Calculated properties

rev-vdW-DF2 run on reaction Ta(N(CH3)2)(NH)* → Ta(N(CH3)2)N* + H* on N-terminated ε-TaN(10-11) finished: N-H bond length in the transition state (breaking bond) = 1.30 Å, absolute value of the transition-state imaginary frequency, frozen slab = 1264 cm^-1, net Bader charge of the adsorbate at the transition state = 0.24 e, ZPE correction to the forward barrier = -0.13 eV